DFT results

crystal; space group; functional; theoretical band-gap energy [eV]
MgNb2Pt9; P4/mmm; DFT (r2SCAN); 0.00
Sr2Co2O5; Pm; r²SCAN+U; 0.00
Cu5GaSe6; Fmm2; hybrid DFT (HSE06); 0.00
TlIrOsO6; No. 74; hybrid DFT (HSE06); 0.00
LaCu2PuO2Te2; No. 99; hybrid DFT (HSE06); 1.89
K2V3MoF12; No. 166; r²SCAN+U; 0.00
PbZrO4; No. 88; hybrid DFT (HSE06); 2.97
CrVO3; P1; hybrid DFT (HSE06); 2.62